Calculations on the C15 NdMg$_{2}$ (100)/cubic Pd$_{3}$Sn (100) interface with r2SCAN+rVV10 yield a work per unit area to separate the interface into two free surfaces of 3.40 J/m2, a smallest cross-interface atomic separation of 2.63 Å and a contact potential difference Φ(NdMg$_{2}$) − Φ(Pd$_{3}$Sn) of -1.89 eV.
With r2SCAN+rVV10, we obtain for the cubic HfC (100)/cubic TaC (100) interface a work per unit area to separate the interface into two free surfaces of 4.26 J/m2, a smallest cross-interface atomic separation of 2.25 Å and a contact potential difference Φ(HfC) − Φ(TaC) of 0.413 eV.
Calculations on Fm-3m MgSe(100) on I-42d CuInS2(110) with r2SCAN+rVV10 yield a work per unit area to separate the interface into two free surfaces of 0.648 J/m2, a smallest cross-interface atomic separation of 2.55 Å and an interface dipole potential of -1.01 eV.
Calculations on the cubic NbC (100)/bcc W (110) interface, coincidence cell 3 with r2SCAN+rVV10 yield a work per unit area to separate the interface into two free surfaces of 3.81 J/m2, a smallest cross-interface atomic separation of 2.18 Å and a contact potential difference Φ(NbC) − Φ(W) of -1.36 eV.